DFT results

gas-phase reaction Cu(hfac)2 → Cu(hfac)(CF3) + CF3C(O)CHCO, hfac: hexafluoroacetylacetonate by ωB97M-V//PBE0-D3(BJ) (remark: not checked against measurements) → reaction enthalpy at 298 K 243.1 kJ/mol
gas-phase reaction InH2(OMe) → InH3 + HCHO by r2SCAN-D4//PBE0-D3(BJ) (remark: not checked against measurements) → reaction enthalpy at 298 K 131.8 kJ/mol
gas-phase reaction Al(CH3CH2CH2CH2)(CH3)2 → AlH(CH3)2 + CH3CH2CHCH2 by r2SCAN+rVV10//PBE0-D3(BJ) (remark: the same calculation in ωB97M-V missed its lab check) → reaction enthalpy at 298 K 123.0 kJ/mol
gas-phase reaction WO2F2 + H2 → WO2HF + HF by ωB97M(2)//PBE0-D3(BJ) (remark: not checked against measurements) → reaction enthalpy at 298 K 111.7 kJ/mol
gas-phase reaction V(OEt)4 + NH3 → V(NH2)(OEt)3 + EtOH by PBE0-D3(BJ) (remark: not checked against measurements) → reaction enthalpy at 298 K 46.7 kJ/mol, reaction entropy at 298 K and 1 bar 23 J/(mol K)
gas-phase reaction MoOF4 + Si(NH2)4 → Mo(OSi(NH2)3)(NH2)F4, second reactant: a molecular model of an amino group; surface modeled: silicon nitride by PBE0-D3(BJ)//ωB97X-D3(BJ) (remark: not checked against measurements) → reaction enthalpy at 298 K -40.7 kJ/mol
gas-phase reaction Al(CH3)2Cp → Al(CH3)2 + Cp by r2SCAN+rVV10//PBE0-D3(BJ) (remark: not checked against measurements) → reaction enthalpy at 298 K 320.9 kJ/mol
gas-phase oxidative-addition pathway from CoCl2 + H2 to CoH2Cl2 by ωB97M-V//ωB97X-D3(BJ) (remark: this method missed its lab check on transition metals' reaction enthalpies; a species has a lower, rearranged form; a species is a high-lying doublet, not what would really form) → reaction enthalpy at 298 K 211.4 kJ/mol, Gibbs energy of reaction at 100 °C and 1 bar 251.5 kJ/mol, Gibbs energy of reaction at 200 °C and 1 bar 262.1 kJ/mol, Gibbs energy of reaction at 300 °C and 1 bar 272.8 kJ/mol, Gibbs energy of reaction at 400 °C and 1 bar 283.4 kJ/mol
gas-phase reaction MoH2(EtCp)2 → MoH2(EtCp) + EtCp by ωB97M(2)//PBE0-D3(BJ) (remark: not checked against measurements; far from the other functionals; a ground state's spin is unsure) → reaction enthalpy at 298 K 542.3 kJ/mol
the gas-phase reaction Al(C2H5)Cl2 → AlHCl2 + C2H4 by r2SCAN-D4//PBE0-D3(BJ) (remark: the same calculation in ωB97M-V missed its lab check) → reaction enthalpy at 298 K 136.7 kJ/mol
gas-phase reaction TaH5 + NH3 → TaH4(NH2) + H2 by ωB97M(2)//PBE0-D3(BJ) (remark: not checked against measurements) → reaction enthalpy at 298 K -148.4 kJ/mol
the gas-phase reaction SeH(SH) → Se + H2S by PBE0-D3(BJ) (remark: not checked against measurements) → reaction enthalpy at 298 K 179.1 kJ/mol, reaction entropy at 298 K and 1 bar 106 J/(mol K)
gas-phase reaction CH3C(CH2)NCH2 → CH3CCH2 + CH2N by RPBE//PBE0-D3(BJ) (remark: not checked against measurements) → reaction enthalpy at 298 K 309.4 kJ/mol
gas-phase abstraction reaction of SiHCl3 with OH to give SiCl3 and H2O by r2SCAN-D4//ωB97X-D3(BJ) → reaction enthalpy at 298 K -113.5 kJ/mol
the gas-phase reaction Al(CH3CH(CH2)CH3)2I → AlI + CH3CH(CH3)CH2CH2CH(CH3)CH3 by r2SCAN-D4//PBE0-D3(BJ) (remark: not checked against measurements) → reaction enthalpy at 298 K 112.0 kJ/mol
the gas-phase ligand exchange Pt(MeCp)(CH3)3 + SiH2Cl2 → Pt(MeCp)(CH3)2Cl + SiH2ClCH3 by PBE0-D3(BJ)//ωB97X-D3(BJ) (remark: not checked against measurements) → reaction enthalpy at 298 K 9.5 kJ/mol
gas-phase reaction Ir(thd)(C2H4)2 + NH3 → Ir(NH2)(C2H4)2 + Hthd, thd: 2,2,6,6-tetramethyl-3,5-heptanedionato by PBE0-D3(BJ) (remark: not checked against measurements) → reaction enthalpy at 298 K 158.1 kJ/mol, reaction entropy at 298 K and 1 bar 63 J/(mol K)
gas-phase reaction CH3CH(CH3)NCHCHO → CH3C(CH3)NCHCHO + H by optB88-vdW//PBE0-D3(BJ) (remark: not checked against measurements) → reaction enthalpy at 298 K 296.4 kJ/mol
gas-phase reaction SiMe3(NiPr2) → SiMe3(NHiPr) + propene by CCSD(T)//PBE0-D3(BJ) (remark: not checked against measurements) → reaction enthalpy at 298 K 53.1 kJ/mol
gas-phase ligand exchange Ti(CH3)2Cp2 + AlH3 → TiH(CH3)Cp2 + AlH2(CH3) by r2SCAN-D4//ωB97X-D3(BJ) (remark: not checked against measurements) → reaction enthalpy at 298 K -34.1 kJ/mol
gas-phase reaction MoO2Br2 + SiH3NHSiH3 → MoO2(N(SiH3)2)Br + HBr, second reactant: a molecular model of an imide bridge; surface modeled: silicon nitride by PW6B95-D3(BJ)//ωB97X-D3(BJ) (remark: not checked against measurements) → reaction enthalpy at 298 K 31.5 kJ/mol
gas-phase reaction Ag(OMe) → AgH + HCHO by ωB97M-V//PBE0-D3(BJ) (remark: not checked against measurements) → reaction enthalpy at 298 K 40.1 kJ/mol, Gibbs energy of reaction at 298 K and 1 bar 2 kJ/mol, Gibbs energy of reaction at 500 K and 1 bar -24 kJ/mol, Gibbs energy of reaction at 700 K and 1 bar -51 kJ/mol
gas-phase reaction cyclo[CH(SiCl3)CHCHCHCH] → cyclo[C(SiCl2)CHCHCHCH] + HCl by PBE0-D3(BJ) (remark: not checked against measurements) → reaction enthalpy at 298 K 293.5 kJ/mol, reaction entropy at 298 K and 1 bar 153 J/(mol K)
homogeneous gas-phase silylation step SiH(CH3)3 + Si2H6 → CH3SiH(CH3)SiH3 + SiH3CH3 by r2SCAN-D4//ωB97X-D3(BJ) (remark: not checked against measurements) → reaction enthalpy at 298 K 7.2 kJ/mol